{"formula": "Mn2S3Zn", "sg": "Cmc21", "case": "(100) surface", "xc": "r2SCAN meta-GGA", "surface energy [J/m2]": 0.54}
{"formula": "O7Ta2V", "sg": "Pnna", "xc": "r2SCAN+U+rVV10", "remark": "the magnetic order is undecided", "magnetic moment [μB/atom]": 0.10}
{"formula": "Fe4GaGeMoTa", "sg": "P4/mmm", "xc": "r2SCAN meta-GGA", "density [g/cm³]": 10.24, "energy above competing phases [meV/atom]": 144, "cohesive energy [eV/atom]": 4.91, "states at Fermi level [per eV per atom]": 0.41}
{"formula": "LaNiO2", "sg": "C2/m", "xc": "r2SCAN+U", "volume [Å³/atom]": 18.1}
{"formula": "ScZnCH", "sg": "R-3m", "xc": "HSE06 hybrid DFT", "computed band gap [eV]": 0.00}
{"formula": "BiCdNa", "sg": "P4/nmm", "xc": "r2SCAN+rVV10", "formation energy [eV/atom]": -0.32}
{"formula": "B2CaH8", "sg": "C222", "xc": "r2SCAN meta-GGA", "computed band gap [eV]": 1.04}
{"formula": "Hf2NiO5", "sg": "Cmcm", "xc": "r2SCAN+U", "magnetic moment [μB/atom]": 0.00}
{"formula": "GeLa2Te4", "sg": "P-4m2", "case": "treated as non-magnetic", "xc": "r2SCAN+rVV10", "formation energy [eV/atom]": -1.32}
{"formula": "Co2Hf2N5Nb", "sg": "P2/m", "xc": "r2SCAN meta-GGA", "largest atomic moment [μB]": 2.06, "magnetisation [T]": 0.00, "size of the spin polarisation at Fermi level [%]": 0.00, "lead of parallel spins over the best other order [meV per magnetic atom]": -43}
{"formula": "Fe2PdS4", "sg": "P-4m2", "xc": "r2SCAN+rVV10", "largest atomic moment [μB]": 3.44, "magnetisation [T]": 0.10, "size of the spin polarisation at Fermi level [%]": 8, "lead of parallel spins over the best other order [meV per magnetic atom]": -291}
{"formula": "O24Re3Sr8Ti5", "sg": "Pm-3m", "xc": "r2SCAN+U, by a search for non-collinear orders", "net moment with spins free to turn [μB per formula unit]": 0.00}
{"formula": "alpha-quartz germanium dioxide", "sg": "P3121", "case": "(0001) surface", "xc": "r2SCAN meta-GGA", "surface energy [J/m2]": 0.84}
{"formula": "Al4Bi2O10", "sg": "Pbam", "xc": "r2SCAN+rVV10", "magnetic moment [μB/atom]": 0.00}
{"formula": "TiTa2AgZnSn2Ge", "sg": "P4/nmm", "xc": "r2SCAN meta-GGA", "density [g/cm³]": 10.06, "energy above competing phases [meV/atom]": 187, "cohesive energy [eV/atom]": 4.49, "states at Fermi level [per eV per atom]": 0.45}
{"formula": "PtIn2Se5", "sg": "C2/m", "xc": "r2SCAN+rVV10", "computed least direct gap [eV]": 0.64}
{"formula": "Si2Te3", "sg": "P6122", "xc": "rev-vdW-DF2", "volume [Å³/atom]": 32.4}
{"formula": "Bi2CoO6Sn", "sg": "P21", "xc": "r2SCAN+U+rVV10", "largest atomic moment [μB]": 2.61, "magnetisation [T]": 0.00, "lead of parallel spins over the best other order [meV per magnetic atom]": -14}
{"formula": "F8Mg3Na2", "sg": "C2/m", "xc": "r2SCAN meta-GGA", "density [g/cm³]": 2.79, "energy above competing phases [meV/atom]": 40, "cohesive energy [eV/atom]": 4.65}
{"formula": "AsC5Mn2Ti4", "sg": "P63/mmc", "xc": "r2SCAN meta-GGA", "largest atomic moment [μB]": 2.33, "magnetisation [T]": 0.00, "size of the spin polarisation at Fermi level [%]": 0.00, "lead of parallel spins over the best other order [meV per magnetic atom]": -26.7}
{"formula": "As3Au5CaNi", "sg": "I4mm", "xc": "r2SCAN meta-GGA", "computed band gap [eV]": 0.00}
{"formula": "berdesinskiite (O5TiV2)", "xc": "r2SCAN+U", "remark": "the magnetic order is undecided", "largest atomic moment [μB]": 1.46, "magnetisation [T]": 0.55, "lead of parallel spins over the best other order [meV per magnetic atom]": 0.5}
{"formula": "HfCr2", "sg": "Fd-3m", "case": "u: 6.0, j: 0.98, double counting: fixed, bands: r2scan, kelvin: 600", "xc": "r2SCAN+DMFT at 600 K with U = 6 eV, J = 0.98 eV and a fixed double counting, paramagnetic", "paramagnet's gap by DMFT [eV]": 0.0, "paramagnet's largest lasting local moment along one axis by DMFT [μB]": 0.32, "largest instantaneous local moment along one axis by DMFT [μB]": 2.37}
{"formula": "Hf2InNb", "sg": "P4/mmm", "xc": "r2SCAN meta-GGA", "magnetic moment [μB/atom]": 0.00}
{"formula": "LaN6NbTa2", "sg": "P21/c", "xc": "r2SCAN+rVV10", "density [g/cm³]": 8.69, "energy above competing phases [meV/atom]": -12, "cohesive energy [eV/atom]": 7.06}
{"formula": "Fe3GaTi2", "sg": "P63/mmc", "xc": "r2SCAN meta-GGA", "computed band gap [eV]": 0.00}
{"formula": "Y2FeNi9", "sg": "Immm", "xc": "r2SCAN meta-GGA", "density [g/cm³]": 7.85, "energy above competing phases [meV/atom]": 7, "cohesive energy [eV/atom]": 4.85, "states at Fermi level [per eV per atom]": 0.72}
{"formula": "As2CoPd9Tl2", "sg": "Cmm2", "case": "double counting: fixed, bands: r2scan, kelvin: 600", "xc": "r2SCAN+DMFT at 600 K with a fixed double counting, paramagnetic", "paramagnet's gap by DMFT [eV]": 0.0, "paramagnet's largest lasting local moment along one axis by DMFT [μB]": 0.90, "largest instantaneous local moment along one axis by DMFT [μB]": 1.59}
{"formula": "Ni4Pd", "sg": "I4/m", "case": "(231) surface", "xc": "r2SCAN+rVV10", "work function [eV]": 4.65}
{"formula": "LaMnFeS4", "sg": "Imma", "xc": "r2SCAN meta-GGA", "magnetic moment [μB/atom]": 0.00}
{"formula": "Bi5Co6CsO17", "sg": "C2", "xc": "r2SCAN+rVV10", "volume [Å³/atom]": 15.5}
{"formula": "BeCu3Fe8O16", "sg": "C2", "xc": "r2SCAN+U", "bulk modulus [GPa]": 180}